DFT results

formula, case, theory, remark, adsorption free energy in the harmonic approximation at 200 °C and 10 Pa [eV], adsorption free energy in the harmonic approximation at 300 °C and 10 Pa [eV], adsorption free energy in the harmonic approximation at 400 °C and 10 Pa [eV]
cyclo[CH(SiCl3)CHCHCHCH] adsorbed on Si-terminated C54-TiSi2(111), -, rev-vdW-DF2, this method missed its lab check on binding energies, 0.70, 1.00, 1.30
O2/Rh(211) adsorption system, -, rev-vdW-DF2, "this method missed its lab check on binding energies; some starts fell apart, so it may be short-lived", -1.01, -0.77, -0.52
HCHO on Si-terminated NbSi2(10-12), -, r²SCAN+rVV10//rev-vdW-DF2, the same calculation in rev-vdW-DF2 missed its lab check on binding energies; the surface itself rearranges, -0.76, -0.50, -0.23
MoCl4 bound to the (001) face of β-Mo2N terminated by both molybdenum and nitrogen, -, r²SCAN+rVV10//rev-vdW-DF2, the same calculation in rev-vdW-DF2 missed its lab check on binding energies; may include the slab's own magnetism, -4.95, -4.66, -4.36
MoF3 adsorbed on Mo(321), -, rev-vdW-DF2, "this method missed its lab check on binding energies; some starts fell apart, so it may be short-lived", -3.77, -3.48, -3.20
"C2H6 surface species on an MoSi2(112) slab (tetragonal, Si-terminated)", -, r²SCAN+rVV10//rev-vdW-DF2, the same calculation in rev-vdW-DF2 missed its lab check on binding energies, 0.71, 0.90, 1.08
adsorbed Al(Me-amd)Cl2 on NiAl(110) with Al/Ni termination, "Me-amd: N,N'-dimethylacetamidinate", rev-vdW-DF2, this method missed its lab check on binding energies, 0.01, 0.32, 0.63
Al(CH3)Cl2/W(110) adsorption system, -, rev-vdW-DF2, "this method missed its lab check on binding energies; some starts fell apart, so it may be short-lived", -1.08, -0.82, -0.56
SiF3I adsorbed on Si-terminated IrSi(011) (axes b < a < c), -, rev-vdW-DF2, this method missed its lab check on binding energies, 0.80, 1.04, 1.28
Al(C2H5)Cl2 adsorbed on the Al-terminated θ-CuAl2(001) surface, -, optB88-vdW//rev-vdW-DF2, the same calculation in rev-vdW-DF2 missed its lab check on binding energies, -0.43, -0.16, 0.11
cyclic C(CHCH3)CHCHCHCH adsorbed on the Ir(111) surface, -, rev-vdW-DF2, this method missed its lab check on binding energies, -2.15, -1.84, -1.52
Hacac adsorbed on Si-terminated CoSi2(111), Hacac: acetylacetone (enol), rev-vdW-DF2, this method missed its lab check on binding energies, 0.60, 0.90, 1.20
C2H2* on the N-terminated ε-TaN(10-11) surface, -, optB88-vdW//rev-vdW-DF2, the same calculation in rev-vdW-DF2 missed its lab check on binding energies, -2.34, -2.08, -1.82
O2 on Al-terminated RuAl(100), -, RPBE//rev-vdW-DF2, the same calculation in rev-vdW-DF2 missed its lab check on binding energies, -1.72, -1.49, -1.25
adsorbed AlI(CH3CH(CH2)CH3)2 on the aluminum-terminated (110) surface of Al3Ta, -, r²SCAN+rVV10//rev-vdW-DF2, "the same calculation in rev-vdW-DF2 missed its lab check on binding energies; some starts fell apart, so it may be short-lived", -0.33, -0.03, 0.28
"SiH3I surface species on an WSi2(112) slab (tetragonal, Si-terminated)", -, optB88-vdW//rev-vdW-DF2, the same calculation in rev-vdW-DF2 missed its lab check on binding energies, 0.61, 0.84, 1.06